{"compound": "a single W adatom on two layers of pseudomorphic Cu on Ir(111)", "method": "r²SCAN+rVV10", "remark": "the adatom is metastable, as it's lower once it enters or rearranges the surface; it's partly embedded in the top layer; functionals disagree on its spin; the added element's arrangement is assumed", "d(ad–Cu), shortest, most stable site [Å]": 2.36, "vertical adatom height in the most favourable adsorption site, referenced to the clean surface's outermost atom [Å]": 0.87, "net Bader charge at the lowest-energy adsorption site [e]": 0.41, "unsigned Hirshfeld spin moment of the adatom in its ground-state adsorption site [Bohr magnetons]": 2.03}